reaction Ru(tmm)(CO)3* → Ru(CO)3* + tmm* on Ru(0001) precovered with 7.5 NH per nm², 1.59 nm² cell, tmm: trimethylenemethane | harmonic transition-state theory on optB88-vdW//rev-vdW-DF2 (remark: the same calculation in rev-vdW-DF2 missed its lab check on clean surfaces' barriers; the barrier may be too high, as the path starts above the reactants' lowest state; DFT didn't follow the whole path; may be too fast, as any rise to the separated fragments isn't counted) | 200 °C forward rate constant, log10(k/s⁻¹): -2.2 | 300 °C forward rate constant, log10(k/s⁻¹): 0.6 | 400 °C forward rate constant, log10(k/s⁻¹): 2.5 | base-10 logarithm of the reaction probability per incident gas molecule at 300 °C, if not blocked by the layer: 0.0
dissociation of adsorbed HCl into Cl* and H* on Mo(110) at a Cl precoverage of 5.3 nm⁻², A = 1.12 nm² | harmonic transition-state theory on optB88-vdW//rev-vdW-DF2 (remark: the same calculation in rev-vdW-DF2 missed its lab check on clean surfaces' barriers; an adsorbed state may be short-lived; the saddle is mainly another motion than the bond's breaking) | 200 °C forward rate constant, log10(k/s⁻¹): 11.5 | 300 °C forward rate constant, log10(k/s⁻¹): 11.9 | 400 °C forward rate constant, log10(k/s⁻¹): 12.2
reaction Rh(acac)(CO)2* → Rh(acac)(CO)* + CO* on Rh(111) precovered with 1.3 acac per nm², 1.57 nm² cell, acac: acetylacetonate | harmonic transition-state theory on RPBE//rev-vdW-DF2 (remark: may be too fast, as any rise to the separated fragments isn't counted) | 200 °C forward rate constant, log10(k/s⁻¹): 12.2 | 300 °C forward rate constant, log10(k/s⁻¹): 12.5 | 400 °C forward rate constant, log10(k/s⁻¹): 12.7 | base-10 logarithm of the reaction probability per incident gas molecule at 300 °C, if not blocked by the layer: -5.8